Calculated properties

wurtzite AlN, Os dopant on an Al site, charge 0, spin 1/2, about Cs symmetry, nucleus: Al with 4 N at 1.86 to 1.89 Å, 3.12 Å from the atom with the most spin, mean of 2 alike by DFT-HSE06 (remark: the isotropic part lacks core polarization) => smallest-magnitude principal value of the ²⁷Al hyperfine tensor -6.50 MHz, principal ²⁷Al hyperfine coupling of second-largest magnitude -9.07 MHz, largest-magnitude principal value of the ²⁷Al hyperfine tensor -9.77 MHz